PBEsol run on Mn-Co-Ni compound MnCoNi₆ (Pmm2), uniaxially strained by +1.5% along [001], zero transverse strain finished: mean distance to the nearest neighbour = 2.440 Å, shortest distance from Co to its first shell of neighbours = 2.451 Å, longest distance from Co to its first shell of neighbours = 2.492 Å
rev-vdW-DF2 run on Ag-Pd compound Ag₃Pd₅ (Cm) (remark: doubtful: it includes the strain energy of another functional's geometry) finished: energy relative to the Imm2 order = -5.058 meV/atom
r²SCAN+rVV10 run on In₄P₃SbSn₄ (P4̄3m) (remark: doubtful: it includes the strain energy of another functional's geometry) finished: energy of formation = 0.37 eV per atom
r²SCAN+D3(BJ) run on Pt3ZrTeSe7 (P3m1), at 1 GPa finished: change in volume = -3.190 %
r²SCAN+D3(BJ) run on Mo3ReS6Te2 (Cm) finished: lattice constant a = 26.54 Å, lattice constant b = 3.229 Å, lattice constant c = 5.641 Å, density = 6.433 g/cm³, mean distance to the nearest neighbour = 2.443 Å, β of the conventional cell = 100.2 °
PBEsol+U run on CrHfF₆ (chromium hafnium fluoride) (I4/mmm), magnetic moments reversed on every other (110) plane finished: net moment = 0.00 μB per atom
r2SCAN run on SbTe₆Ti₃ (R3̄) finished: energy of formation = -0.60 eV per atom
r²SCAN+SOC run on double perovskite La₂LiO₆Ta, +3.6% shear, axes [100] and [010] finished: theoretical band gap = 4.45 eV
PET-OMat-S (machine-learned potential) run on Heusler CuNi₂Sn, +1% strain applied along the [110] axis finished: energy relative to the unstrained cell = -0.216 meV/atom, uniaxial stress, positive in tension = -0.437 GPa
HSE06 run on BaScCuSe3 (Cmcm), -1.5% uniaxial strain along [100] finished: theoretical smallest direct gap = 1.691 eV
PBEsol run on TiVMo₂O₆ (titanium vanadium molybdenum oxide) (R3) (remark: doubtful) finished: net moment = 0.09 μB per atom
PBEsol run on Fe2CoNiGe8 (Immm) finished: net moment = 0.10 μB per atom